r²SCAN run on SrAu₅ (P6/mmm, No. 191) finished: theoretical density = 13.92 g cm⁻³, energy above the lowest-energy combination of other phases = -36 meV atom⁻¹, cohesive energy Ec = 3.64 eV/atom, density of states at the Fermi level = 0.34 per eV per atom